Simulation summary

Task: estimate the DFT (LDA) result for a (010) slab of Ru2PtGa3 (~13 Å thick ({110} of the parent cubic lattice), outermost Ru replaced by Ir).
Answer: WF 5.2 eV

Task: estimate the hybrid DFT (HSE06) result for a (101) slab of LaPd4In2 (film thickness ~9 Å, plane indexed on the ordered lattice).
Answer: WF 4.3 eV

Task: estimate the DFT (r2SCAN) result for a (0 0 1) slab of Ba2P in Fd-3m, #227 (film 13.1 angstroms in thickness).
Answer: WF 2.3 eV

Task: estimate the hybrid DFT (HSE06) result for a (10-10) slab of Sr6Pt2Pd (around 13 Å in thickness, indices relative to the ordered structure's axes, outermost Pt exchanged for Cu).
Answer: WF 2.6 eV

Q: What does HISS give for a (0 1 0) slab of CoPdNi3 in Cm, #8 (film 7.6 angstroms in thickness)?
A: The WF is 4.1 eV.

Task: estimate the optB88-vdW result for a (1 1 0) slab of Ta8Co in I4/mmm, #139 (film 20.3 angstroms in thickness).
Answer: WF 4.5 eV

Task: estimate the rMS-RPBEl result for a (1 0 0) slab of Lu2Au2In in P4/mbm, #127 (film 7.7 angstroms in thickness).
Answer: WF 3.6 eV

Q: What does hybrid DFT (HSE06) give for a (1 0 1) slab of Ca5Zn4Ga in P4/mmm, #123 (film 14.2 angstroms in thickness)?
A: The WF is 3.2 eV.

Task: estimate the DFT (PBEsol) result for the (001) surface of Mg2Ni4C in I41/amd (16.8 Å film).
Answer: WF 4.1 eV

Q: What does DFT (r2SCAN) give for a (11-20) slab of Ru3Ir2Ni in P3m1, #156 (film 4.0 angstroms in thickness)?
A: The WF is 4.6 eV.

Task: estimate the r2SCAN+SOC result for a (1 0 1) slab of Ag7Cu3 in P4/mmm, #123 (film 8.5 angstroms in thickness).
Answer: WF 4.2 eV

Q: What does hybrid DFT (HSE06) give for a (1 0 0) slab of CaPtAl in Pnma, #62 (film 10.6 angstroms in thickness)?
A: The WF is 4.1 eV.

Q: What does hybrid DFT (HSE06) give for a (0 1 0) slab of IrNi5Zn6 in Cmmm, #65 (film 18.3 angstroms in thickness)?
A: The WF is 4.6 eV.

Q: What does BEEF-vdW give for a (0 0 1) slab of La3PAs2 in Immm, #71 (film 6.4 angstroms in thickness)?
A: The WF is 3.7 eV.

Q: What does DFT (PBEsol) give for a (1 0 0) slab of Zr3SiO in Cmcm, #63 (film 3.5 angstroms in thickness)?
A: The WF is 3.4 eV.

Q: What does hybrid DFT (HSE06) give for a neutral Se vacancy (site 1 of 5) in a sheet of Hf2TaSSe5 (27-atom cell)?
A: The WF is 4.9 eV.